Simulation summary

TlCuNpSe3 (Cmcm)
functional: r2SCAN+rVV10
electron effective mass: 3.20 electron masses

La2Pd5Ga4 (Fmmm, orthorhombic)
functional: r2SCAN meta-GGA
states at the Fermi level per eV per atom of its element (La 5d): 1.00
states at the Fermi level per eV per atom of its element (La 4f): 0.10
states at the Fermi level per eV per atom of its element (Pd 4d): 0.30
states at the Fermi level per eV per atom of its element (Ga 4s): 0.048
states at the Fermi level per eV per atom of its element (Ga 4p): 0.50

C15H11ClO (P-1)
functional: r2SCAN+rVV10 shifted to the HSE06 gap
refractive index at 589 nm (nearly perpendicular to the ac plane): 1.61
refractive index at 589 nm (at 21° from a): 1.95
refractive index at 589 nm (at 22° from c): 2.41

Ru6Ga5Ge (Cmmm, orthorhombic)
functional: r2SCAN meta-GGA
states at the Fermi level: 0.79 per eV per atom